Compound	Symmetry	Theory	Remark	Result
Tl3Tb2HoSe6	C2/m	r2SCAN+rVV10	4f levels left out	distance to the convex hull 0.0 meV per atom; ρ 7.63 g/cc; ΔHf (incl. SOC) -1.573 eV per atom
Y6Mg2ON	Fm-3m	r²SCAN	-	interband imaginary permittivity ε″ at 0.5 eV 26; interband imaginary permittivity ε″ at 0.75 eV 27; interband imaginary permittivity ε″ at 1 eV 20; interband imaginary permittivity ε″ at 1.25 eV 21; interband imaginary permittivity ε″ at 1.5 eV 11; interband imaginary permittivity ε″ at 2 eV 14